Al1 Ga2 P2 Sb1 [I-4m2, tetragonal] by TM -> enthalpy of formation -0.3 eV atom⁻¹
Cu1 Hf5 [P4/mmm, tetragonal] by DFT-LDA (remark: doubtful: it includes the strain energy of another functional's geometry) -> enthalpy of formation 0.0 eV atom⁻¹
Al5 Sb3 Te3 [Pmm2, orthorhombic] by hybrid DFT (HSE06) -> enthalpy of formation -0.4 eV atom⁻¹
As1 In5 N1 P3 [Imm2, orthorhombic] by PET-OMAD-S (machine-learned potential) -> enthalpy of formation -0.1 eV atom⁻¹